| crystal | symmetry | system | functional | remark | substitution energy [eV] |
|---|---|---|---|---|---|
| Ca3Ni2Sn4 | C2/m | Al substituting for Sn (9-fold site), 1 in 16 | PET-OMAD-S (machine-learned potential) | - | 0.54 |
| InGaAl2P4 | No. 115 | Cd replacing Al (Cd_{Al}) (site 3 of 3), 1 of 8 replaced | r2SCAN+rVV10+SOC | - | 2.09 |
| gamma-TaNO | - | Ge replacing Ta (Ge_{Ta}) (next to 3 N and 3 O), 1 of 12 replaced | SevenNet-l3i5 (machine-learned potential) | - | 4.40 |
| ilmenite cadmium metastannate | - | Cu replacing Cd (Cu_{Cd}), 1 of 8 replaced | r²SCAN | - | 2.41 |
| YCu6Ge2 | No. 123 | Pb replacing Ge (Pb_{Ge}), 1 of 8 replaced | PBEsol | - | 1.78 |
| BaAu3Ge | No. 12 | Ni replacing Au (Ni_{Au}) (4-fold site), 1 of 18 replaced | HSE06 | - | 0.50 |
| C15 ytterbium dialuminide | - | Ni replacing Al (Ni_{Al}), 1 of 16 replaced | BEEF-vdW | doubtful: it includes the strain energy of another functional's geometry | -0.23 |
| BaMg5Au2 | Immm | Ca substituting for Mg (2-fold site), 1 in 20 | optPBE-vdW | - | 0.04 |
| La6Ge3I5 | No. 2 | Te replacing I (Te_{I}) (site 2 of 3), 1 of 10 replaced | PET-MAD-S 1.6 (machine-learned potential) | - | 0.72 |
| WC-type hafnium monosulfide | - | Br replacing S (Br_{S}), 1 of 18 replaced | PBEsol | - | 2.96 |
| Ca4In2O | No. 141 | Pb replacing Ca (Pb_{Ca}) (13-fold site), 1 of 16 replaced | r²SCAN | - | 1.10 |
| Yb2SnGe2 | No. 127 | Zn replacing Ge (Zn_{Ge}), 1 of 12 replaced | SG4 | doubtful: it includes the strain energy of another functional's geometry | 0.61 |
| AsP3 | No. 146 | Sb replacing As (Sb_{As}), 1 of 18 replaced | TM | doubtful: it includes the strain energy of another functional's geometry | 0.17 |
| NbS2H | - | Se substituting for S in a sheet, 1 in 18 | HSE06 | - | 0.14 |
| SrZnO2 (strontium zinc oxide) | No. 152 | F replacing O (F_{O}), 1 of 18 replaced | r2SCAN+D3(BJ)-ATM | - | 0.48 |
| GeSb3Se6 | No. 1 | In replacing Sb (In_{Sb}) (site 2 of 3), 1 of 9 replaced | rVV10 | doubtful: the cells may differ in a second way, such as a distortion that only some of them made, so their differences needn't come from the stated change | -0.60 |
| La3CoBi | No. 140 | As replacing Bi (As_{Bi}), 1 of 6 replaced | PBEsol | - | 0.11 |
| Sn5Te7 | No. 164 | Br replacing Te (Br_{Te}) (site 1 of 4), 1 of 21 replaced | HSE06 | doubtful: it includes the strain energy of another functional's geometry | -0.67 |
| Sc3AsS2 | No. 164 | Sb replacing As (Sb_{As}), 1 of 4 replaced | SOGGA | - | 1.35 |
| CdHg3STe3 | Amm2 | Sb substituting for S, 1 in 4 | HSE06 | - | 1.20 |
| Cd4S3Se | No. 12 | Br replacing S (Br_{S}) (site 2 of 2), 1 of 12 replaced | MS1 | doubtful: it includes the strain energy of another functional's geometry | -0.29 |
| Cu2Al5 | No. 166 | Ga replacing Al (Ga_{Al}) (next to 12 Al), 1 of 35 replaced | r²SCAN | - | 0.19 |
| GeSi3 | No. 156 | Sn replacing Si (Sn_{Si}) (site 3 of 6), 1 of 24 replaced | AM05 | doubtful: it includes the strain energy of another functional's geometry | 0.55 |
| InGaN2 | No. 8 | Ge replacing In (Ge_{In}) (site 2 of 4), 1 of 8 replaced | vdW-DF3-opt2 | doubtful: it includes the strain energy of another functional's geometry | 0.31 |